Relaxed structures from a DFT study of interstitial N at the coincidence interface of tetragonal MoSi2(110) with O-terminated α-quartz SiO2(0001)

They can include metastable forms and reference structures, such as a clean host or a free molecule. Learned potentials proposed many of the starting structures, and made any amorphous part.

A periodic cell (Mo47NO84Si129), relaxed in r2SCAN with the first 48 atoms held:
261
Lattice="13.5521 0 0 6.7438 11.755 0 -0.2335 0.089 22.9267" pbc="T T T"
Si 16.516 5.208 0.252
Si 14.206 8.975 0.281
Si 16.353 10.419 0.336
Si 7.395 2.476 0.444
Si 11.933 5.32 0.374
Si 7.378 5.059 0.493
Si 9.69 6.48 0.521
Si 7.354 10.395 0.459
Si 11.919 10.469 0.474
Mo 9.691 11.632 0.635
Si 2.939 2.711 0.666
Mo 9.672 3.852 0.741
Mo 14.16 3.919 0.703
Mo 7.372 7.801 0.739
Mo 16.52 7.82 0.676
Mo 18.681 11.581 0.721
Si 5.207 1.284 0.845
Mo 5.17 3.839 0.82
Si 14.221 6.475 0.783
Mo 11.906 7.844 0.814
Mo 14.148 11.671 0.774
Si 9.551 1.259 0.918
Si 5.196 6.381 0.853
Si 9.777 9.135 0.862
Si 18.684 9.075 0.961
Si 13.561 1.619 1.105
Si 11.735 5.017 20.385
Si 16.52 6.663 20.63
Si 7.005 3.799 20.745
Si 12.997 10.16 20.708
Si 10.858 0.272 20.845
Si 2.146 1.629 20.866
O 11.549 3.495 20.899
Si 7.978 8.313 20.953
O 2.802 5.294 21.49
O 13.618 8.91 21.526
O 2.365 0.235 21.636
O 16.378 7.924 21.607
O 7.434 2.557 21.688
O 6.739 5.064 21.739
O 11.591 6.006 21.662
O 17.234 10.795 21.851
O 12.468 11.173 21.883
O 11.331 1.356 22
O 8.478 7.139 22.009
O 7.2 9.367 21.969
O 1.94 2.75 22.056
Si 11.523 3.014 22.494
Si 4.028 0.564 2.941
Mo 1.799 1.885 2.883
Si 8.576 3.208 2.908
Si 13.047 3.31 2.923
Si 6.303 4.484 2.926
Si 10.805 4.506 2.854
Si 15.309 4.533 2.892
Mo 8.554 5.831 2.941
Si 10.82 7.134 2.939
Si 15.354 7.151 2.918
Si 8.513 8.413 2.933
Si 13.061 8.457 2.913
Si 8.549 11.039 2.887
Si 13.07 11.023 2.9
Si 17.548 11.036 2.886
Si 8.534 0.555 3.007
Mo 6.29 1.893 3.009
Mo 10.833 1.874 2.989
Si 4.048 3.231 2.961
Mo 4.035 5.835 3.009
Mo 13.073 5.845 2.96
Si 6.311 7.12 2.974
Si 17.535 8.424 3.017
Mo 6.294 9.729 3.015
Mo 10.785 9.747 3.019
Mo 15.328 9.732 3.014
Si 13.066 0.475 3.069
Si 0.668 1.263 5.21
Si 5.185 1.25 5.185
Si 9.719 1.266 5.205
Si 2.891 2.55 5.18
Si 7.434 2.559 5.217
Si 11.94 2.562 5.211
Mo 14.2 3.85 5.189
Mo 5.166 3.858 5.218
Mo 9.692 3.866 5.208
Si 7.442 5.17 5.19
Si 11.943 5.175 5.205
Si 16.449 5.17 5.22
Si 5.149 6.462 5.205
Si 9.66 6.457 5.176
Si 14.178 6.471 5.177
Mo 7.414 7.779 5.241
Mo 11.934 7.776 5.218
Mo 16.447 7.777 5.25
Si 5.161 9.09 5.237
Si 9.677 9.087 5.199
Si 14.2 9.099 5.197
Si 7.408 10.372 5.228
Si 11.927 10.386 5.22
Si 16.433 10.384 5.218
Mo 9.646 11.713 5.207
Mo 14.179 11.702 5.236
Mo 18.705 11.691 5.249
Si 4.029 0.579 7.422
Si 8.554 0.629 7.448
Mo 4.029 5.801 7.447
Si 10.817 7.12 7.439
Si 13.052 0.61 7.471
Mo 1.765 1.903 7.454
Mo 6.297 1.905 7.464
Mo 10.814 1.935 7.465
Si 4.044 3.214 7.451
Si 8.575 3.228 7.496
Si 13.065 3.218 7.516
Si 6.292 4.505 7.476
Si 10.82 4.5 7.525
Si 15.32 4.503 7.514
Mo 8.551 5.805 7.482
Mo 13.08 5.813 7.475
Si 6.279 7.113 7.5
Si 15.323 7.136 7.453
Si 8.555 8.403 7.482
Si 13.065 8.441 7.476
Si 17.576 8.427 7.52
Mo 6.263 9.72 7.512
Mo 10.789 9.732 7.457
Mo 15.316 9.774 7.497
Si 8.515 11.032 7.474
Si 13.044 11.056 7.49
Si 17.574 11.082 7.554
Si 5.103 1.267 9.641
Si 2.92 2.454 9.644
Mo 5.134 3.854 9.607
Mo 9.57 11.668 9.642
Mo 11.9 0.044 9.742
Si 14.133 1.299 9.665
Si 9.704 1.353 9.685
Si 7.36 2.593 9.742
Si 7.462 5.111 9.733
Si 2.937 5.243 9.733
Si 5.112 6.413 9.749
Si 9.756 6.444 9.67
Si 14.202 6.483 9.724
Mo 7.465 7.709 9.735
Mo 11.967 7.765 9.659
Mo 16.473 7.802 9.665
Si 9.734 9.039 9.735
Mo 14.096 11.77 9.691
Mo 14.308 3.826 9.783
Mo 9.733 3.883 9.765
Si 12.064 5.08 9.757
Si 14.205 9.119 9.785
Si 7.394 10.342 9.753
Si 11.839 10.38 9.753
Si 16.249 10.559 9.806
Mo 5.189 9.04 9.932
Mo 11.896 2.507 10.794
N 17.612 10.488 11.001
Si 6.754 0.546 11.936
O 10.086 3.659 11.932
Si 15.623 3.943 11.864
Si 7.683 6.721 11.948
Si 16.893 9.092 11.867
Si 8.93 11.366 11.917
Si 12.329 7.59 11.986
O 3.538 3.256 12.313
O 5.41 1.302 12.515
O 12.484 2.005 12.597
O 0.833 0.058 12.708
O 8.827 5.865 12.726
O 13.616 6.984 12.776
O 18.233 8.702 12.754
O 9.598 10.222 12.845
O 6.375 6.62 12.943
O 15.76 9.638 12.92
O 15.308 4.917 13.124
Si 9.477 4.432 13.216
O 11.356 8.15 13.156
O 7.641 0.216 13.252
Si 4.515 2.403 13.323
Si 13.375 1.039 13.54
Si 5.585 7.808 13.731
Si 14.391 6.044 13.848
Si 10.484 9.325 13.841
Si 15.247 10.77 13.943
O 8.262 3.626 14.001
O 5.576 3.371 14.061
O 3.506 1.617 14.317
O 10.66 4.803 14.27
O 12.388 0.129 14.449
O 6.748 8.756 14.351
O 14.39 1.877 14.509
O 11.542 10.327 14.533
O 13.268 5.306 14.73
O 15.42 6.953 14.701
O 16.499 11.447 14.675
O 4.594 7.169 14.824
O 9.436 8.588 14.811
Si 6.935 3.552 14.952
O 14.21 10.062 14.958
Si 2.241 1.842 15.324
Si 11.793 5.112 15.376
Si 7.947 8.686 15.437
Si 17.873 11.758 15.454
Si 16.747 7.063 15.63
Si 12.747 10.248 15.618
O 6.752 4.931 15.779
O 7.012 2.302 15.993
O 2.415 3.279 16.015
O 10.906 1.401 16.226
O 11.421 6.48 16.169
O 7.734 7.364 16.302
O 7.888 10.019 16.321
O 2.293 0.645 16.408
O 11.909 3.863 16.392
O 12.695 11.633 16.43
O 3.335 5.724 16.504
O 16.578 8.387 16.544
O 12.48 8.946 16.509
O 18.151 10.543 16.493
Si 7.291 5.952 16.911
Si 6.579 1.201 17.108
Si 2.676 4.402 17.139
Si 11.335 2.598 17.212
Si 11.959 7.593 17.213
Si 8.505 11.146 17.283
Si 17.364 9.486 17.442
O 8.626 5.299 17.537
O 14.798 4.808 17.768
O 7.93 0.754 17.894
O 10.024 3.086 18.028
O 6.116 6.271 17.978
O 13.245 7.003 17.986
O 5.417 1.777 18.082
O 12.496 2.039 18.193
O 3.722 3.831 18.214
O 10.724 8.045 18.168
O 9.724 10.532 18.163
O 7.279 11.627 18.204
O 4.922 8.703 18.335
O 16.258 10.323 18.295
Si 9.365 4.422 18.661
Si 14.17 5.929 18.756
Si 5.565 7.376 19.037
Si 15.342 11.492 18.961
Si 13.256 0.928 19.083
Si 4.547 2.74 19.061
Si 10.352 9.339 19.073
O 10.566 5.309 19.3
O 15.386 6.705 19.466
O 8.234 4.043 19.738
O 13.215 5.143 19.779
O 11.72 9.81 19.782
O 14.136 10.839 19.799
O 9.575 0.612 19.936
O 3.453 1.924 19.941
O 4.435 6.671 19.928
O 6.866 7.806 19.915
O 18.901 11.81 19.913
O 0.765 1.685 20.032
O 5.611 3.506 19.994
O 9.243 8.919 20.181

A periodic cell (Mo47NO84Si129), relaxed in r2SCAN with the first 48 atoms held:
261
Lattice="13.5521 0 0 6.7438 11.755 0 -0.2335 0.089 22.9267" pbc="T T T"
Si 16.516 5.208 0.252
Si 14.206 8.975 0.281
Si 16.353 10.419 0.336
Si 7.395 2.476 0.444
Si 11.933 5.32 0.374
Si 7.378 5.059 0.493
Si 9.69 6.48 0.521
Si 7.354 10.395 0.459
Si 11.919 10.469 0.474
Mo 9.691 11.632 0.635
Si 2.939 2.711 0.666
Mo 9.672 3.852 0.741
Mo 14.16 3.919 0.703
Mo 7.372 7.801 0.739
Mo 16.52 7.82 0.676
Mo 18.681 11.581 0.721
Si 5.207 1.284 0.845
Mo 5.17 3.839 0.82
Si 14.221 6.475 0.783
Mo 11.906 7.844 0.814
Mo 14.148 11.671 0.774
Si 9.551 1.259 0.918
Si 5.196 6.381 0.853
Si 9.777 9.135 0.862
Si 18.684 9.075 0.961
Si 13.561 1.619 1.105
Si 11.735 5.017 20.385
Si 16.52 6.663 20.63
Si 7.005 3.799 20.745
Si 12.997 10.16 20.708
Si 10.858 0.272 20.845
Si 2.146 1.629 20.866
O 11.549 3.495 20.899
Si 7.978 8.313 20.953
O 2.802 5.294 21.49
O 13.618 8.91 21.526
O 2.365 0.235 21.636
O 16.378 7.924 21.607
O 7.434 2.557 21.688
O 6.739 5.064 21.739
O 11.591 6.006 21.662
O 17.234 10.795 21.851
O 12.468 11.173 21.883
O 11.331 1.356 22
O 8.478 7.139 22.009
O 7.2 9.367 21.969
O 1.94 2.75 22.056
Si 11.523 3.014 22.494
Si 4.044 0.565 2.938
Mo 1.814 1.883 2.884
Si 8.589 3.205 2.91
Si 13.063 3.309 2.926
Si 6.316 4.483 2.923
Si 10.82 4.504 2.854
Si 15.323 4.531 2.893
Mo 8.569 5.83 2.936
Si 10.834 7.13 2.938
Si 15.368 7.148 2.922
Si 8.526 8.413 2.928
Si 13.075 8.454 2.909
Si 8.562 11.036 2.888
Si 13.085 11.021 2.901
Si 17.561 11.035 2.889
Si 8.547 0.553 3.006
Mo 6.304 1.894 3.006
Mo 10.85 1.874 2.983
Si 4.061 3.23 2.963
Mo 4.049 5.831 3.01
Mo 13.088 5.842 2.963
Si 6.321 7.116 2.973
Si 17.547 8.42 3.021
Mo 6.31 9.728 3.012
Mo 10.801 9.748 3.013
Mo 15.342 9.73 3.005
Si 13.086 0.471 3.064
Si 5.213 1.248 5.185
Si 0.694 1.262 5.203
Si 9.739 1.261 5.204
Si 2.919 2.551 5.179
Si 7.461 2.554 5.218
Si 11.963 2.559 5.217
Mo 14.227 3.848 5.193
Mo 5.191 3.862 5.22
Mo 9.715 3.862 5.208
Si 2.923 5.172 5.224
Si 7.464 5.165 5.187
Si 11.967 5.168 5.212
Si 5.167 6.466 5.206
Si 9.686 6.451 5.176
Si 14.204 6.468 5.182
Mo 7.443 7.766 5.225
Mo 11.961 7.769 5.214
Si 5.184 9.085 5.237
Si 9.705 9.08 5.188
Si 14.229 9.093 5.188
Si 7.434 10.368 5.242
Si 11.961 10.383 5.209
Si 16.455 10.378 5.208
Mo 9.676 11.712 5.207
Mo 14.206 11.699 5.229
Mo 18.723 11.697 5.234
Mo 16.473 7.773 5.253
Si 4.067 0.575 7.428
Mo 1.814 1.906 7.449
Si 10.843 7.101 7.443
Mo 10.84 9.722 7.432
Si 8.605 0.611 7.464
Si 13.086 0.606 7.458
Mo 6.342 1.899 7.455
Mo 10.842 1.929 7.471
Si 4.083 3.22 7.456
Si 8.613 3.22 7.509
Si 13.092 3.199 7.529
Si 6.322 4.509 7.473
Si 10.843 4.487 7.545
Si 15.355 4.503 7.509
Mo 4.054 5.823 7.472
Mo 8.582 5.804 7.475
Mo 13.112 5.8 7.483
Si 6.314 7.135 7.466
Si 15.366 7.139 7.471
Si 8.57 8.401 7.46
Si 13.103 8.423 7.46
Mo 6.32 9.721 7.454
Mo 15.349 9.754 7.489
Si 8.583 11.032 7.457
Si 13.09 11.049 7.496
Si 17.617 11.043 7.492
Si 17.634 8.46 7.568
Si 0.679 1.273 9.646
Si 5.157 1.272 9.604
Mo 5.193 3.868 9.605
Mo 12.005 7.743 9.648
Si 9.794 9.026 9.628
Mo 9.67 11.636 9.615
Mo 18.747 11.697 9.632
Si 9.825 1.291 9.748
Si 2.964 2.458 9.664
Si 7.409 2.568 9.724
Si 7.462 5.162 9.718
Si 5.155 6.511 9.709
Si 9.739 6.465 9.715
Si 14.242 6.472 9.712
Mo 7.481 7.743 9.708
Mo 16.487 7.827 9.729
Si 14.231 9.144 9.741
Si 11.914 10.353 9.737
Si 7.417 10.521 9.652
Si 16.491 10.456 9.724
Mo 14.159 11.74 9.691
Mo 14.324 3.817 9.783
Mo 9.734 3.878 9.828
Si 12.064 5.069 9.761
Si 3.007 5.22 9.763
Mo 5.419 9.147 10.587
Mo 12.07 2.399 10.721
N 7.321 8.625 11.769
Si 6.684 0.57 11.889
O 9.757 3.892 11.936
Si 15.486 3.911 11.93
Si 16.531 8.718 11.943
Si 8.017 10.23 11.908
Si 7.397 6.893 12.037
Si 12.221 7.59 11.991
O 5.315 1.309 12.442
O 3.347 3.17 12.403
O 12.518 1.772 12.489
O 9.547 10.164 12.534
O 18.102 8.885 12.63
O 13.478 6.97 12.818
O 8.541 6.089 12.865
O 6.007 6.63 12.902
O 15.629 9.673 12.884
O 7.209 11.26 12.882
O 11.202 8.109 13.148
O 7.523 0.25 13.244
Si 9.203 4.617 13.244
O 15.199 4.933 13.167
Si 4.41 2.341 13.332
Si 13.276 0.789 13.539
Si 5.324 7.867 13.702
Si 10.312 9.347 13.705
Si 14.188 5.984 13.884
Si 15.082 10.783 13.93
O 8.067 3.717 14.027
O 5.439 3.347 14.06
O 0.857 1.647 14.34
O 10.408 4.916 14.294
O 3.522 1.515 14.39
O 6.428 8.719 14.513
O 11.354 10.328 14.464
O 12.192 0.185 14.569
O 13.046 5.156 14.645
O 4.146 7.296 14.615
O 9.151 8.744 14.639
O 16.32 11.422 14.708
O 15.082 6.9 14.873
O 14.021 10.019 14.867
Si 6.774 3.492 14.979
Si 2.177 1.644 15.286
Si 11.602 5.02 15.364
Si 7.761 8.597 15.438
Si 12.562 10.191 15.549
Si 17.684 11.663 15.53
Si 16.504 6.959 15.646
O 6.907 2.167 15.919
O 6.558 4.779 15.929
O 2.221 3.036 16.1
O 7.749 7.137 16.073
O 11.702 3.67 16.248
O 2.181 0.365 16.267
O 3.269 5.508 16.268
O 11.36 6.335 16.28
O 12.31 8.845 16.377
O 17.975 10.33 16.399
O 12.578 11.528 16.444
O 10.705 1.191 16.47
O 7.721 9.753 16.546
O 16.452 8.152 16.735
Si 7.247 5.862 16.902
Si 6.504 1.104 17.081
Si 2.611 4.267 17.075
Si 11.922 7.525 17.215
Si 11.24 2.494 17.25
Si 8.425 10.989 17.303
O 8.593 5.235 17.531
Si 17.255 9.357 17.477
O 14.794 4.81 17.741
O 7.88 0.684 17.847
O 13.272 7.027 17.95
O 6.122 6.335 17.959
O 5.386 1.716 18.081
O 10.002 3.052 18.12
O 3.713 3.78 18.142
O 12.5 2.034 18.165
O 10.732 7.993 18.215
O 9.702 10.465 18.153
O 7.266 11.608 18.221
O 16.19 10.261 18.3
O 4.877 8.701 18.38
Si 9.361 4.42 18.684
Si 14.176 5.935 18.733
Si 15.323 11.475 18.946
Si 4.546 2.725 19.038
Si 13.255 0.933 19.08
Si 5.558 7.385 19.057
Si 10.359 9.307 19.086
O 10.568 5.315 19.294
O 15.393 6.696 19.457
O 8.25 4.079 19.783
O 13.204 5.158 19.751
O 11.725 9.81 19.772
O 14.128 10.86 19.819
O 9.585 0.588 19.9
O 5.634 3.507 19.938
O 4.443 6.648 19.939
O 6.864 7.817 19.917
O 18.905 11.823 19.919
O 0.773 1.694 20.015
O 3.457 1.941 19.951
O 9.255 8.911 20.203

A periodic cell (Mo47NO84Si129), relaxed in r2SCAN with the first 48 atoms held:
261
Lattice="13.5521 0 0 6.7438 11.755 0 -0.2335 0.089 22.9267" pbc="T T T"
Si 16.516 5.208 0.252
Si 14.206 8.975 0.281
Si 16.353 10.419 0.336
Si 7.395 2.476 0.444
Si 11.933 5.32 0.374
Si 7.378 5.059 0.493
Si 9.69 6.48 0.521
Si 7.354 10.395 0.459
Si 11.919 10.469 0.474
Mo 9.691 11.632 0.635
Si 2.939 2.711 0.666
Mo 9.672 3.852 0.741
Mo 14.16 3.919 0.703
Mo 7.372 7.801 0.739
Mo 16.52 7.82 0.676
Mo 18.681 11.581 0.721
Si 5.207 1.284 0.845
Mo 5.17 3.839 0.82
Si 14.221 6.475 0.783
Mo 11.906 7.844 0.814
Mo 14.148 11.671 0.774
Si 9.551 1.259 0.918
Si 5.196 6.381 0.853
Si 9.777 9.135 0.862
Si 18.684 9.075 0.961
Si 13.561 1.619 1.105
Si 11.735 5.017 20.385
Si 16.52 6.663 20.63
Si 7.005 3.799 20.745
Si 12.997 10.16 20.708
Si 10.858 0.272 20.845
Si 2.146 1.629 20.866
O 11.549 3.495 20.899
Si 7.978 8.313 20.953
O 2.802 5.294 21.49
O 13.618 8.91 21.526
O 2.365 0.235 21.636
O 16.378 7.924 21.607
O 7.434 2.557 21.688
O 6.739 5.064 21.739
O 11.591 6.006 21.662
O 17.234 10.795 21.851
O 12.468 11.173 21.883
O 11.331 1.356 22
O 8.478 7.139 22.009
O 7.2 9.367 21.969
O 1.94 2.75 22.056
Si 11.523 3.014 22.494
Si 4.034 0.568 2.937
Mo 1.804 1.887 2.885
Si 8.577 3.21 2.91
Si 13.054 3.311 2.927
Si 6.305 4.487 2.93
Si 10.809 4.507 2.855
Si 15.316 4.533 2.898
Mo 8.558 5.832 2.938
Si 10.823 7.133 2.94
Si 15.359 7.15 2.925
Si 8.515 8.415 2.936
Si 13.064 8.456 2.912
Si 8.553 11.039 2.89
Si 13.072 11.024 2.9
Si 17.552 11.038 2.888
Si 8.536 0.556 3.004
Mo 6.292 1.897 3.008
Mo 10.838 1.878 2.982
Si 4.051 3.235 2.967
Mo 4.041 5.835 3.015
Mo 13.077 5.844 2.96
Si 6.313 7.119 2.981
Si 17.538 8.423 3.021
Mo 6.299 9.729 3.014
Mo 10.789 9.749 3.017
Mo 15.33 9.732 3.002
Si 13.076 0.474 3.064
Si 0.676 1.265 5.21
Si 5.191 1.254 5.188
Si 9.718 1.266 5.195
Si 2.901 2.556 5.196
Si 7.438 2.562 5.221
Si 11.946 2.566 5.213
Mo 5.172 3.867 5.23
Mo 9.695 3.869 5.206
Mo 14.211 3.852 5.193
Si 2.908 5.178 5.236
Si 7.446 5.175 5.201
Si 11.948 5.174 5.209
Si 5.153 6.472 5.225
Si 9.666 6.459 5.181
Si 14.188 6.471 5.184
Mo 7.425 7.772 5.239
Mo 11.941 7.771 5.214
Si 5.161 9.085 5.237
Si 9.684 9.083 5.2
Si 14.207 9.097 5.187
Si 7.412 10.371 5.243
Si 11.937 10.387 5.217
Si 16.434 10.38 5.205
Mo 9.656 11.717 5.201
Mo 14.183 11.705 5.223
Mo 18.704 11.699 5.231
Mo 16.454 7.776 5.252
Si 4.041 0.583 7.432
Si 8.57 0.616 7.449
Mo 10.81 1.938 7.449
Si 10.821 7.112 7.449
Mo 10.813 9.726 7.439
Si 8.565 11.037 7.439
Si 13.057 0.63 7.459
Mo 1.776 1.909 7.459
Mo 6.306 1.903 7.463
Si 4.053 3.225 7.476
Si 8.581 3.222 7.501
Si 13.069 3.21 7.529
Si 6.292 4.516 7.492
Si 10.823 4.495 7.535
Si 15.332 4.504 7.531
Mo 4.035 5.836 7.489
Mo 8.565 5.805 7.497
Mo 13.091 5.806 7.476
Si 6.31 7.139 7.529
Si 15.336 7.151 7.461
Si 8.55 8.418 7.498
Si 13.078 8.431 7.466
Mo 6.282 9.733 7.467
Mo 15.315 9.76 7.472
Si 13.059 11.052 7.491
Si 17.575 11.057 7.476
Si 17.611 8.473 7.597
Si 5.118 1.264 9.634
Mo 5.153 3.867 9.63
Si 7.357 10.481 9.569
Mo 9.582 11.621 9.641
Mo 18.663 11.74 9.617
Si 9.76 1.293 9.703
Si 14.14 1.28 9.705
Si 2.915 2.414 9.682
Si 7.374 2.563 9.733
Si 7.461 5.1 9.727
Si 9.75 6.446 9.716
Si 14.218 6.47 9.703
Si 5.15 6.558 9.743
Mo 11.994 7.745 9.651
Mo 16.433 7.84 9.73
Si 9.807 9.045 9.713
Si 16.416 10.474 9.722
Mo 14.127 11.74 9.684
Mo 14.307 3.823 9.795
Mo 9.733 3.862 9.787
Si 12.054 5.077 9.756
Si 2.98 5.245 9.766
Mo 7.499 7.734 9.78
Si 14.205 9.143 9.754
Si 11.871 10.373 9.751
Mo 5.232 9.305 10.444
Mo 11.935 2.5 10.796
N 7.184 9.526 11.099
Si 8.401 10.702 11.788
Si 6.742 0.537 11.913
O 10.053 3.625 11.943
Si 15.604 3.918 11.884
Si 7.647 6.58 11.894
Si 12.299 7.548 11.984
Si 16.616 8.683 11.972
O 3.503 3.213 12.337
O 5.386 1.266 12.492
O 12.484 1.951 12.579
O 18.22 8.815 12.588
O 7.464 11.647 12.74
O 8.736 5.781 12.784
O 13.602 6.946 12.756
O 9.458 9.935 12.759
O 6.335 6.693 12.888
O 15.748 9.661 12.923
O 15.299 4.895 13.149
O 7.639 0.238 13.235
Si 9.446 4.366 13.241
O 11.315 8.015 13.191
Si 4.5 2.36 13.322
Si 13.351 0.955 13.527
Si 5.565 7.9 13.645
Si 14.355 6.015 13.847
Si 10.403 9.203 13.816
O 5.579 3.34 14.026
O 8.262 3.539 14.042
Si 15.191 10.78 13.951
O 10.631 4.765 14.279
O 6.708 8.826 14.314
O 3.537 1.593 14.364
O 12.315 0.14 14.477
O 14.398 1.805 14.455
O 11.442 10.269 14.463
O 13.232 5.282 14.729
O 15.357 6.963 14.698
O 4.478 7.296 14.663
O 16.433 11.413 14.728
O 9.394 8.517 14.869
O 14.113 10.047 14.895
Si 6.913 3.473 14.958
Si 2.225 1.785 15.306
Si 11.767 5.061 15.384
Si 7.885 8.657 15.431
Si 17.82 11.728 15.488
Si 16.714 7.048 15.583
Si 12.644 10.206 15.558
O 6.722 4.829 15.822
O 6.96 2.201 15.966
O 2.347 3.216 16.029
O 11.387 6.401 16.217
O 7.578 7.302 16.209
O 10.839 1.341 16.303
O 2.263 0.576 16.377
O 11.905 3.788 16.365
O 3.374 5.652 16.353
O 12.408 8.885 16.428
O 7.837 9.949 16.372
O 12.607 11.566 16.416
O 18.122 10.482 16.482
O 16.566 8.31 16.58
Si 7.25 5.901 16.907
Si 6.531 1.119 17.096
Si 2.69 4.38 17.087
Si 11.309 2.566 17.233
Si 11.935 7.557 17.207
Si 8.481 11.104 17.285
O 8.623 5.332 17.535
Si 17.352 9.434 17.453
O 14.844 4.857 17.739
O 7.901 0.672 17.854
O 10.008 3.103 18.031
O 6.101 6.226 17.999
O 13.253 7.018 17.968
O 5.406 1.726 18.094
O 12.477 2.025 18.214
O 3.754 3.822 18.158
O 10.724 8.027 18.181
O 9.714 10.508 18.157
O 7.271 11.616 18.211
O 4.929 8.672 18.336
O 16.251 10.273 18.305
Si 9.357 4.444 18.66
Si 14.177 5.942 18.741
Si 4.55 2.732 19.043
Si 5.57 7.352 19.046
Si 15.344 11.461 18.951
Si 13.254 0.917 19.093
Si 10.354 9.329 19.075
O 10.561 5.318 19.306
O 15.381 6.717 19.473
O 8.228 4.059 19.736
O 13.207 5.143 19.747
O 11.723 9.813 19.774
O 14.146 10.835 19.814
O 9.586 0.597 19.906
O 3.441 1.944 19.931
O 4.438 6.659 19.939
O 6.875 7.795 19.91
O 18.909 11.795 19.93
O 0.763 1.681 20.034
O 5.619 3.497 19.976
O 9.248 8.918 20.189
